Calculated properties

Crystal & Symmetry & Theory & Result \\
\hline
monoclinic MnPdO$_{4}$ & No. 12 & r²SCAN+U+rVV10 & Mn RMS displacement per axis at 0 K 0.036 angstrom; Pd RMS displacement per axis at 0 K 0.031 angstrom; O RMS displacement per axis at 0 K 0.051 angstrom \\
FeTh2S5 & C2/c & DFT-r2SCAN & Fe RMS displacement per axis at 0 K 0.051 angstrom; Th RMS displacement per axis at 0 K 0.031 angstrom; S RMS displacement per axis at 0 K 0.051 angstrom \\
PbCl2-type BaBrCl & - & r²SCAN+rVV10 & Ba RMS displacement per axis at 0 K 0.046 angstrom; Br RMS displacement per axis at 0 K 0.052 angstrom; Cl RMS displacement per axis at 0 K 0.067 angstrom \\
monoclinic CrPSe$_{2}$S$_{2}$ & No. 12 & r²SCAN+rVV10 & Cr RMS displacement per axis at 0 K 0.044 angstrom; P RMS displacement per axis at 0 K 0.047 angstrom; Se RMS displacement per axis at 0 K 0.042 angstrom; S RMS displacement per axis at 0 K 0.056 angstrom \\
Hf(AsO4)F & C2/m & DFT-r2SCAN & Hf RMS displacement per axis at 0 K 0.028 angstrom; As RMS displacement per axis at 0 K 0.032 angstrom; O RMS displacement per axis at 0 K 0.059 angstrom; F RMS displacement per axis at 0 K 0.061 angstrom \\
orthorhombic Na$_{2}$Pd$_{3}$O$_{4}$ & No. 71 & DFT-r2SCAN & Na RMS displacement per axis at 0 K 0.061 angstrom; Pd RMS displacement per axis at 0 K 0.033 angstrom; O RMS displacement per axis at 0 K 0.053 angstrom \\
RbBe2P3O10 & C2/c & DFT-r2SCAN & Rb RMS displacement per axis at 0 K 0.056 angstrom; Be RMS displacement per axis at 0 K 0.061 angstrom; P RMS displacement per axis at 0 K 0.042 angstrom; O RMS displacement per axis at 0 K 0.059 angstrom \\
Li2EuGeS4 & I-42m & DFT-r2SCAN & Li RMS displacement per axis at 0 K 0.095 angstrom; Eu RMS displacement per axis at 0 K 0.040 angstrom; Ge RMS displacement per axis at 0 K 0.040 angstrom; S RMS displacement per axis at 0 K 0.054 angstrom \\
rhombohedral MgIn$_{2}$Se$_{4}$ & No. 166 & r²SCAN+rVV10 & Mg RMS displacement per axis at 0 K 0.064 angstrom; In RMS displacement per axis at 0 K 0.042 angstrom; Se RMS displacement per axis at 0 K 0.045 angstrom \\
tetragonal MnFe$_{4}$SiB$_{2}$ & No. 140 & DFT-r2SCAN & Mn RMS displacement per axis at 0 K 0.036 angstrom; Fe RMS displacement per axis at 0 K 0.038 angstrom; Si RMS displacement per axis at 0 K 0.043 angstrom; B RMS displacement per axis at 0 K 0.057 angstrom \\
rhombohedral RbNdSe$_{2}$ & No. 166 & r²SCAN+rVV10 & Rb RMS displacement per axis at 0 K 0.051 angstrom; Nd RMS displacement per axis at 0 K 0.037 angstrom; Se RMS displacement per axis at 0 K 0.044 angstrom \\
orthorhombic FeTaO$_{4}$ & No. 60 & r²SCAN+U & Fe RMS displacement per axis at 0 K 0.040 angstrom; Ta RMS displacement per axis at 0 K 0.027 angstrom; O RMS displacement per axis at 0 K 0.053 angstrom \\
stannite-type CuZn$_{2}$GaSe$_{4}$ & - & DFT-r2SCAN & Cu RMS displacement per axis at 0 K 0.053 angstrom; Zn RMS displacement per axis at 0 K 0.048 angstrom; Ga RMS displacement per axis at 0 K 0.043 angstrom; Se RMS displacement per axis at 0 K 0.042 angstrom \\
monoclinic K$_{5}$Hf$_{2}$F$_{13}$ & No. 12 & DFT-r2SCAN & K RMS displacement per axis at 0 K 0.060 angstrom; Hf RMS displacement per axis at 0 K 0.033 angstrom; F RMS displacement per axis at 0 K 0.068 angstrom \\
orthorhombic Sr$_{2}$La$_{2}$O$_{5}$ & No. 64 & DFT-r2SCAN & Sr RMS displacement per axis at 0 K 0.041 angstrom; La RMS displacement per axis at 0 K 0.033 angstrom; O RMS displacement per axis at 0 K 0.064 angstrom \\
FeAl6 & Cmcm & DFT-r2SCAN & Fe RMS displacement per axis at 0 K 0.038 angstrom; Al RMS displacement per axis at 0 K 0.054 angstrom \\